First-principles data

When interstitial H in zinc-blende GeSi [F-43m] (ordered model, charge +1) is calculated with HSE06 (partly with r²SCAN force constants) + T-matrix (remark: not checked against measurements; the real, disordered material conducts heat much less well; rough, as an atom is too loosely held to be harmonic), the phonon-scattering resonance frequency f_res is 2.3 THz. When the reaction O-H* + MoCl5 → O-MoCl4* + HCl at a full inhibitor layer of CF3C2H4SH (bound by CF3C2H4SH + OH* → C3H4SF3* + H2O; 2.7 per nm²), less one molecule per cell, on amorphous Al2O3 with 7.2 OH per 100 Å² of surface (slab cell with a surface area of 1.11 nm²) is calculated with rev-vdW-DF2//r²SCAN+rVV10 (remark: not checked against measurements; one patch of a glass that a learned potential made; the slab has a lower form), the energy change of reaction from isolated reactants to adsorbed products is -0.86 eV and the ΔE_r for non-interacting reactants going to non-interacting products is -0.49 eV. When the F_i–S_Si pair in silicon (charge +1, atom: Si with 1 S at 2.30 Å and 3 Si at 2.34 to 2.37 Å, 2.3 Å from the defect) is calculated with HSE06 ΔSCF on r²SCAN geometries (remark: such values missed their lab check; one k-point can split like atoms by about 0.3 eV; the frozen core may make Si's shifts 10 to 20% too large), the Si 2p core-level shift relative to the perfect crystal is 1.12 eV. We ran HSE06 hybrid DFT on oxygen vacancy in amorphous indium–gallium oxide (In:Ga atomic ratio 1:1) (realization no. 3 of the 180-atom cell) (remark: a learned potential made the glass; not checked against measurements; the RPA puts such levels lower in energy; corrected for the glass's own relaxation) and found that its trap depth below E_C of the (+2/0) level, with the energetically preferred site taken for each charge is -0.37 eV. When Hf0.5Zr0.5O2 in the tetragonal P42/nmc structure with Ba replacing 3.12% of the cations, charge-balanced by vacancies on 1.56% of the O sites (+3% biaxial strain relative to the polar phase's (001) plane, lowest-energy orientation for this phase, one Zr16Hf15BaO63 SQS cell) is calculated with r²SCAN+rVV10 (remark: this method missed its lab check; the tetragonal cell is distorted, and is tetragonal only on average; linear only in small fields), the one third of the trace of the static dielectric tensor at fixed strain is 33.4, the strain-clamped static relative permittivity normal to the film, fourfold axis perpendicular to the film normal is 38.6, the smallest principal component of the clamped static dielectric tensor is 22.2, the middle eigenvalue of the static dielectric tensor at fixed strain is 38.6 and the highest principal static relative permittivity at constant strain is 39.3. We ran harmonic transition-state theory on rev-vdW-DF2 on PtF3* ⟶ PtF2* + F* at the Si-terminated (011) facet of PtSi (lattice constants b < a < c) (remark: this method missed its lab check on barriers) and found that its log10(k_f/s⁻¹) at 200 °C is 12.7, its log10(k_f/s⁻¹) at 300 °C is 12.7, its log10(k_f/s⁻¹) at 400 °C is 12.7 and its log10 of the backward rate constant in site⁻¹ s⁻¹ at 300 °C and unit coverages is 2.1. We ran ωB97M-V/C-PCM//B3LYP-D4 on H3O⁺-assisted hydrolysis of Si(OH)2F–OSiH3 (a cluster mimicking SiO2) at the Si–O bond in water (microsolvated by 3 extra waters, 1 mol/L etchant, associative route) (remark: this method missed its lab check; probably too high, as the hydronium must stay beside the bond) and found that its activation free energy at 25 °C (largest rise from the reactants or any earlier minimum) is 99.5 kJ mol⁻¹ and its log10 of the reaction rate per bond in 1/s from the Eyring equation at 25 °C with 1 M etchant is -4.6. We ran B2GP-PLYP-D3(BJ)//ωB97X-D3(BJ) on the gas-phase dissociative ionization e⁻ + InHEt → InH + C2H5⁺ + 2 e⁻ (remark: not checked against measurements) and found that its 0 K thermochemical limit for the reaction is 8.96 eV. When the aqueous oxidation of the Si-Si bond of SiH2(OH)-SiH2CH3 (a cluster model of carbon-doped silicon) by peracetic acid (3 further explicit waters, etchant at 1 mol/L, multistep oxidation) is calculated with ωB97M-V/SMD//B3LYP-D4 (remark: this method missed its lab check), the reactant-complex free energy at 25 °C, referenced to the free reactants is 18.3 kJ mol⁻¹, the ΔG for forming the first intermediate, an adduct, from the separate reactants at 25 °C is 73.5 kJ mol⁻¹, the Gibbs energy ΔG of the 2nd intermediate (addition complex) relative to the infinitely separated reactants at 25 °C is 32.7 kJ mol⁻¹, the Gibbs energy of the third transition state relative to the separated reactants (2 Si-O bonds form, Si-Si breaks and O-O breaks, 25 °C) is 74.2 kJ/mol and the relative free energy of the product complex (PC) at 25 °C, with the sum of the isolated reactants set to zero is -536.2 kJ mol⁻¹. When rutile TiO2 with 2 Al_Ti and 1 V_O per 8-f.u. cell (lowest-energy configuration found, (110) film coherently strained to SnO2, space group P1) is calculated with r²SCAN+rVV10 (remark: not checked against measurements), the strain energy relative to the unstrained cell is 284.8 meV per formula unit, the mean biaxial stress (negative if compressive) is 15.2 GPa, the in-plane strain ε_a imposed through the basal lattice constant (tensile > 0) is 4.71 % and the in-plane film strain due to the mismatch in c (positive if tensile) is 8.37 %. We ran r2SCAN meta-GGA on a Si dangling bond (backed by three Si, a centre of the Pb family) near the interface of SiO2 on Si0.75Ge0.25(110) strained to Si (0.9 Å into the Si0.75Ge0.25 from interface 1, total charge 0, reaction: Si• + HF → Si-F + H) (remark: one path at one site in one model; the released atom ends up bonded, not free; not checked against measurements) and found that its barrier for the forward reaction is 1.03 eV, its reverse barrier is 1.20 eV and its energy difference between final and initial states, E_f − E_i is -0.17 eV. When a Ga atom (bonded to 5 O at 1.86 to 2.14 Å) in amorphous InGaZnO4 (a-InGaZnO4) (quenched sample no. 7, free of defects) is calculated with r²SCAN with semicore states (remark: such values missed their lab check; a learned potential made the glass), the ⁷¹Ga C_Q is 21.0 MHz. When trisilylamine adsorbed on fluorinated wurtzite ZnO(10-10), with 11.9 F per nm² (molecular adsorption, coverage 0.75 nm⁻²) is calculated with HSE06-D3//r²SCAN+rVV10 (remark: not checked against measurements; the surface is metastable, as it has a lower form; a bond of the surface opens), the ΔE_ads (negative means binding) is -1.02 eV. When SiH3N(C(CH3)(NCH(CH3)2))(CH(CH3)2) adsorbed on the Si termination of CoSi2(111) is calculated with optB88-vdW//rev-vdW-DF2 (remark: the same calculation in rev-vdW-DF2 missed its lab check on binding energies), the ΔG of adsorption at 200 °C and a pressure of 10 Pa, harmonic adsorbate model is 0.41 eV, the ΔG of adsorption at 300 °C and a pressure of 10 Pa, harmonic adsorbate model is 0.72 eV and the ΔG of adsorption at 400 °C and a pressure of 10 Pa, harmonic adsorbate model is 1.02 eV. When substitutional Ni on the Se site in freestanding 1T-PtSe2 monolayer is calculated with HSE06 hybrid DFT (remark: such sites, shapes and spins missed their lab check), the μ_spin, net, at charge +1 is 1 μ_B, the d_min(Ni–Pt) in charge state 0 is 2.45 angstrom, the q_Bader(Ni), charge state 0 is 0.49 e, the μ_spin, net, at charge -1 is 1 μ_B, the d_min(Ni–Pt) in charge state -1 is 2.43 angstrom and the q_Bader(Ni), charge state -1 is 0.55 e. We ran rev-vdW-DF2 on rhombohedral nickel carbide (remark: not checked against measurements) and found that its temperature-dependent free energy of formation evaluated at 200 °C in the harmonic approximation is 0.015 eV atom⁻¹, its temperature-dependent free energy of formation evaluated at 300 °C in the harmonic approximation is 0.012 eV atom⁻¹ and its temperature-dependent free energy of formation evaluated at 400 °C in the harmonic approximation is 0.009 eV atom⁻¹.